Computed values

Formula, Case, Method, Remark, Result
gas-phase ligand exchange between ZrF4 and SiH(CH3)3 to form ZrHF3 and SiF(CH3)3, -, ωB97X-D3(BJ), -, "reaction entropy ΔSr (298 K, 1 bar) 11.2 J/(mol K); ΣZPE(products) − ΣZPE(reactants) -4.1 kJ/mol"
gas-phase silylation W((CH3)3CN)2(N(CH3)2)2 + Si2H6 → W((CH3)3CN)2(N(CH3)2)(SiH3) + SiH3N(CH3)2, -, ωB97X-D3(BJ), -, "reaction entropy ΔSr (298 K, 1 bar) 17.3 J/(mol K); ΣZPE(products) − ΣZPE(reactants) 4.9 kJ/mol"
gas-phase ligand exchange between TiHCl3 and BH3 to form TiH2Cl2 and BH2Cl, -, ωB97X-D3(BJ), -, "reaction entropy ΔSr (298 K, 1 bar) 19.4 J/(mol K); ΣZPE(products) − ΣZPE(reactants) -2.3 kJ/mol"
gas-phase abstraction MoCp2Cl2 + SiH3 → MoCp2Cl + SiH3Cl, -, ωB97X-D3(BJ), -, "reaction entropy ΔSr (298 K, 1 bar) -0.3 J/(mol K); ΣZPE(products) − ΣZPE(reactants) 5.1 kJ/mol"
gas-phase reaction Rh(Me-amd)(CO)2 + NH3 → Rh(NH2)(CO)2 + HMe-amd, "Me-amd: N,N'-dimethylacetamidinato", PBE0-D3(BJ), not checked against measurements, "ΔrS(298 K, 1 bar) 39 J/(mol K)"
protolytic elimination of HCl from SnCl2 + H2O2 to form Sn(OOH)Cl in the gas phase, -, ωB97X-D3(BJ), -, "reaction entropy ΔSr (298 K, 1 bar) -17.7 J/(mol K); ΣZPE(products) − ΣZPE(reactants) -9.7 kJ/mol"
gas-phase reaction CH3CH2SH + SiCl(OSiH3)3 → HCl + Si(OSiH3)3(SCH2CH3), second reactant: a molecular model of a chloride; surface modeled: silica, ωB97X-D3(BJ), -, "reaction entropy ΔSr (298 K, 1 bar) -45.8 J/(mol K)"
gas-phase ligand exchange between GeCl2(CH3)2 and Al(CH3)3 to form GeCl(CH3)3 and Al(CH3)2Cl, -, ωB97X-D3(BJ), -, "reaction entropy ΔSr (298 K, 1 bar) 0.0 J/(mol K); ΣZPE(products) − ΣZPE(reactants) 4.3 kJ/mol"
homogeneous gas-phase silylation step SnCl4 + Si2Cl6 → Sn(SiCl3)Cl3 + SiCl4, -, ωB97X-D3(BJ), -, "reaction entropy ΔSr (298 K, 1 bar) 5.9 J/(mol K); ΣZPE(products) − ΣZPE(reactants) 0.3 kJ/mol"
gas-phase ligand exchange ScCp2Cl + Al(CH3)3 → Sc(CH3)Cp2 + Al(CH3)2Cl, -, ωB97X-D3(BJ), -, "reaction entropy ΔSr (298 K, 1 bar) 5.1 J/(mol K); ΣZPE(products) − ΣZPE(reactants) -2.2 kJ/mol"
protolytic elimination of CH4 from Sn(CH3)3F + HF to form Sn(CH3)2F2 in the gas phase, -, ωB97X-D3(BJ), -, "reaction entropy ΔSr (298 K, 1 bar) -2.6 J/(mol K); ΣZPE(products) − ΣZPE(reactants) 4.3 kJ/mol"